Simulation summary

compound; space group; case; functional; remark; result
Mg on Ga's site near the interface of Al2O3 on Al0.25Ga0.75N(0001); -; 3.5 Å into the Al0.25Ga0.75N from interface 1, the Ga face, (0001), of Al0.25Ga0.75N against Al2O3; r2SCAN; "one site in one model; shallow levels aren't counted"; "equilibrium trap charge state with the Fermi level at E_v of Al0.25Ga0.75N 0.00 e; stable charge q at the Al0.25Ga0.75N conduction-band edge Fermi level position -1 e"
4H-silicon carbide; -; pair made of a gallium-on-silicon substitution and hydrogen at an interstitial site, on the quasi-cubic site of Si, net spin 1 μB at charge -1 and 0 μB at charge -2; DD-r²SCAN; "one charge is never the lowest (negative U); the pair isn't bound at some charges; from an extrapolated curve; such barriers missed their lab check, and real ones can be far lower"; hole capture barrier E_b (classical, CCD, initial charge state q = -2) 0.82 eV
amorphous multicomponent oxide with In, Ga and Zn cations in a mole ratio of 2:1:2; -; O atom (bonded to 4 In at 2.05 to 2.20 Å), defect-free, quenched sample 7; r2SCAN; "such values missed their lab check; a learned potential made the glass"; "NQCC C_Q for ¹⁷O -2.33 MHz; asymmetry parameter of the nuclear quadrupole interaction 0.24"
zinc-blende gallium phosphide; -; chromium-on-gallium substitution, in its lowest form at each charge; r2SCAN; not checked against measurements; one third of the trace of the isotropic elastic dipole tensor, Tr(P)/3, in the +1 charge state with the Fermi energy at the valence-band edge (positive if the defect expands the lattice) -0.2 eV
gaseous GeCl2(NEtMe); -; name: dichloro(ethylmethylamido)germanium; G0W0@ωB97X-D3(BJ)//ωB97X-D3(BJ); not checked against measurements; "IE of occupied level 7, numbered from the top with degenerate levels merged 12.2 eV; IE of occupied level 8, numbered from the top with degenerate levels merged 12.5 eV; IE of occupied level 9, numbered from the top with degenerate levels merged 12.6 eV; IE of occupied level 10, numbered from the top with degenerate levels merged 13.0 eV; IE of occupied level 11, numbered from the top with degenerate levels merged 13.1 eV; IE of occupied level 12, numbered from the top with degenerate levels merged 13.4 eV"
Au at the Mo(001)/TiN(001) coincidence interface; -; one solute atom per 0.79 nm², matched at 8:9 surface cells, rotated by 45°, TiN strained by -0.7% and -0.7%; RPBE; "the same calculation in r2SCAN missed its lab check; an idealized interface, with no sites tried inside the TiN"; change in ideal work of separation per segregant atom, Rice-Wang thermodynamic model, segregant on the Mo fracture surface (negative if embrittling) 0.01 eV
SiO2(101)-supported Sn_6 (α-cristobalite phase, 2.4 –OSiMe3 and 2.4 –OH per nm² of surface); -; lowest flat-lying form; r²SCAN+rVV10; the flat form isn't level; "minimum Sn-Sn interatomic distance in the cluster 2.72 angstrom; shortest distance to a surface H atom 3.16 angstrom; total Bader charge of the cluster 0.12 e; cluster net spin magnetic moment from Hirshfeld analysis 0.0 μB; cluster/support interaction energy with the isolated cluster kept at its adsorbed geometry (positive for attraction) 0.59 eV"
the aqueous cleavage of the Si-O bond of SiF3-OPO(OH)2 (a cluster model of phosphosilicate glass) by water; -; 3 further explicit waters, in pure water, associative path; r²SCAN-D4/SMD//B3LYP-D4; this method missed its lab check; G(INT2, adduct) − G(separated reactants) at 25 °C -51.4 kJ/mol
decomposition of adsorbed SiFI to adsorbed SiI and adsorbed F on silicon-terminated HfSi(210) (indexed with b < c < a); -; -; r²SCAN+rVV10//rev-vdW-DF2; not checked against measurements; reaction energy with each species adsorbed separately -0.20 eV
free-standing (111) slab of polar orthorhombic (Pca21) Hf0.5Zr0.5O2 with 6 cation layers; -; polar axis c, Hf and Zr in alternate planes, with 1 × (OH⁻ added on the positive face and H⁺ added on the negative face), doped with 1 Ge for Hf per 45 Å² cell, dopants in the middle layers; PBEsol on r²SCAN+rVV10 geometries; not checked against measurements; ΔE_sol(Ge) (rutile GeO2 in, monoclinic HfO2 out) 1.021 eV per Ge
MgZn7Se8; F-43m; S on Se's site, an ordered alloy, on the 16e site with 3 Zn + 1 Mg neighbours at a mean 2.47 Å; r²SCAN with HSE06 band edges; -; only thermodynamically stable charge state 0.00 e
loss of one H atom from adsorbed HCHO to the Mo(110) surface, leaving HCO* and H*, at a CO precoverage of 12.5 per nm²; -; 1.12 nm² cell; rev-vdW-DF2; "this method missed its lab check on clean surfaces' barriers; the barrier may be too high, as the path starts above the reactants' lowest state; any barrier to entering the layer is left out"; E_TS relative to the gas-phase reactant -0.43 eV
SiH3SiHSiH3* → SiH3SiH* + SiH3* on TiSi(210) (Si-term., b < c < a); -; -; harmonic transition-state theory on RPBE//rev-vdW-DF2; -; log10 of the reverse rate constant in s⁻¹ at 300 °C, per site at unit coverages 10.0
diamond(111) with each outermost C atom bearing one H; -; ordered monolayer of the alkene C10H20 (C-H* + R-CH=CH2 → C-CH2CH2R*, R = octyl); rev-vdW-DF2; "not checked against measurements; a small difference, which magnifies errors"; "ΔE per added molecule (3.65 → 4.56 molecules/nm², ΔE < 0 favorable) -1.4 eV; ΔE per added molecule (4.56 → 5.21 molecules/nm², ΔE < 0 favorable) -0.8 eV"
c-silicon; -; pair made of substitutional platinum and lithium at an interstitial site, charge 0, Cs but nearly C3v symmetry, local vibrational mode: the only one; r2SCAN; "the ground state's spin is unsure; may depend on the cell's size and k-points"; "kinetic energy fraction of the mode localized on the larger contributor of the 2 Si neighbors at 2.44 Å from the defect Li 0.25; proportion of the vibrational mode's kinetic energy localised on the lithium of the defect 0.17; fraction of the mode's kinetic energy on a Si atom 2.44 Å from the defect's Li atom (smaller fraction of 2 such atoms) 0.15; mode KE fraction on one nearby Si 0.10; fraction of the mode's kinetic energy on a Si atom 2.70 Å from the defect's Li atom 0.02"
the first transition state in the aqueous oxidation of the Si-H bond of Si(OSiH3)(SiH3)2-H (a cluster model of silicon's native oxide) by H2O2 with HF; -; "3 further explicit waters, etchant at 1 mol/L, its parts already together, multistep oxidation; at this point: Si-O forms and 3 H transfers"; B3LYP-D4/C-PCM; -; "d(Si–H) for the bond to the leaving group 1.489 angstrom; imaginary frequency magnitude 139 cm-1; interatomic distance r(Si-O) for the developing bond 1.890 angstrom; bond angle between the attacking and departing groups 89 °"
equilibrium [TeO(C2O4)(OH)3]⁻(aq) + H2O ⇌ [TeO(C2O4)(OH)4]²⁻(aq) + H⁺(aq); -; ligand, in any protonation state: oxalate; PBE0-D3(BJ)/SMD//B3LYP-D4 with 12 explicit outer waters; "the same calculation in ωB97M-V/SMD missed its lab check; the method's mean absolute error on like measurements is 2.2 log units"; acidity constant pK_a at 25 °C 5.6
P21/c HfO2 with La on 12.5% of the cation sublattice, compensating vacancies on 3.12% of the O sublattice and the dopants on neighbouring sites in a cluster; -; stress-free, Hf28La4O62 cell; HSE06 on r²SCAN+rVV10 geometries; not checked against measurements; theoretical E_g (counting any defect levels) 5.40 eV
amorphous multicomponent oxide with In, Ga and Zn cations in a mole ratio of 2:3:1; -; "O atom (neighbours Ga at 1.94 Å (which has 4 O), Ga at 2.00 Å (4 O), In at 2.16 Å (6 O), In at 2.52 Å (6 O); 1.98 Å from the defect) at an O vacancy (charge 0; the missing O was bonded to 1 In and 2 Ga; nearest metals In at 1.6 Å, Ga at 1.8 Å, Ga at 2.1 Å, In at 2.9 Å and In at 3.6 Å)"; r2SCAN; "not checked against measurements; a learned potential made the glass; with the core hole its sign may differ"; "initial-state O 1s core-level shift (CLS) from the mean O binding energy in the defect-free film 0.56 eV; initial-state O 1s core-level binding energy shift relative to the same atom in the defect-free structure 0.71 eV"
V at the Cu(111)/TiN(111) coincidence interface with N-terminated TiN; -; one solute atom per 0.66 nm², matched at 4:3 surface cells, rotated by 30°, TiN strained by -2.4% and -2.4%; RPBE; "the same calculation in r2SCAN missed its lab check; an idealized interface, with no sites tried inside the TiN; the two sides sheared, so it depends on the coverage"; effect of solute on work of separation, per solute atom, Rice-Wang (positive = cohesion-enhancing, negative = embrittling), TiN-side fracture surface carrying the solute -0.69 eV
amorphous multicomponent oxide with In, Ga and Zn cations in a mole ratio of 1:4:1; -; "O atom (bonded to 1 In and 2 Ga; 2.61 Å from the defect) at an O vacancy holding one H (charge -1; as H on metal; the missing O was bonded to 1 In and 2 Ga; nearest metals In at 1.8 Å, Ga at 1.8 Å, Ga at 2.4 Å, Ga at 3.2 Å and Ga at 3.3 Å)"; HSE06 on r²SCAN geometries; "such values missed their lab check; a learned potential made the glass; metals trap two of the electrons, and in HSE06 such forms are almost never as stable as charge +1"; NQCC C_Q for ¹⁷O 5.24 MHz
Zn at the coincidence interface of W(001) with TiN(001); -; one solute atom per 0.80 nm², matched at 8:9 surface cells, rotated by 45°, TiN strained by -0.2% and -0.2%; RPBE; "the same calculation in r2SCAN missed its lab check; an idealized interface, with no sites tried inside the TiN"; effect of solute on work of separation, per solute atom, Rice-Wang (positive = cohesion-enhancing, negative = embrittling), TiN-side fracture surface carrying the solute 1.41 eV
GaN (wurtzite), Be content 8.33% and Ge content 8.33% of cation sites; -; stress-free, one quasi-random Ga40Be4Ge4N48 cell, lowest unconstrained path found for polarization reversal in 48 formula units; r²SCAN+rVV10; -; "transition-state cell volume normalized per cation site 22.49 Å3; lattice parameter ratio c/a of the transition-state structure 1.650; theoretical E_g (at the transition state) 2.11 eV"
near-interface O vacancy in SiO2/Ge(001); -; 4.0 Å into the amorphous SiO2 from interface 2, at a site bonded to 2 Si; HSE06; one site in one model; "total spin magnetisation in charge state 0 0.00 μB; shortest Si-Si distance across the vacancy in charge state 0 2.40 angstrom"